Calculations on Bi2FeY6 (space group #189) with DFT-r2SCAN yield a calculated band gap of 0.0 eV.
Calculations on BiSbS3 (space group #62) with DFT-HSE06 yield a calculated band gap of 1.8 eV.